Simulation summary

According to HSEsol, ordered Sn0.75Ge0.25S in R3, no. 146 has a net magnetization of 0.00 μ_B/atom.

According to r2SCAN meta-GGA, Cs2NaErF6 double perovskite (remark: 4f moments left out) has a net magnetization of 0.00 μ_B/atom.

At the r2SCAN meta-GGA level, Na8SrCa(CN2)6 in Pm-3m, no. 221 shows a net magnetization of 0.00 μ_B/atom.

At the HSE06+D3 level, PtGa2Te4 (platinum gallium telluride) in P-3m1, no. 164 shows a net magnetization of 0.00 μ_B/atom.

At the HSE06 hybrid DFT level, La4Bi2Mn2O4Te in I4/mmm, no. 139 shows a net magnetization of 0.00 μ_B/atom.

According to r2SCAN meta-GGA, RbKCa2W2Re2O16 in P2, no. 3 has a net magnetization of 0.00 μ_B/atom.

According to r2SCAN meta-GGA, PdS in P42/mmc has a net magnetization of 0.00 μ_B/atom.

At the r2SCAN meta-GGA level, YAl3O6 (yttrium aluminum oxide) in Cmcm, no. 63 shows a net magnetization of 0.00 μ_B/atom.

According to HSE06 hybrid DFT, Bi2HfO4F2 in I4/mmm, no. 139 has a net magnetization of 0.00 μ_B/atom.

According to r2SCAN meta-GGA, Nb4MoBe2Si in I4/mcm has a net magnetization of 0.00 μ_B/atom.

According to r2SCAN meta-GGA, BaMo3S3 in P63/m has a net magnetization of 0.00 μ_B/atom.

According to r2SCAN meta-GGA, Mg5Ag2P4 in I-42m has a net magnetization of 0.00 μ_B/atom.